According to DFT-PBE, monoclinic InAlGa2O6 [No. 8] has a GaAlO3–GaInO3 mixing energy (Cm endmembers as reference) of -21.60 meV atom⁻¹.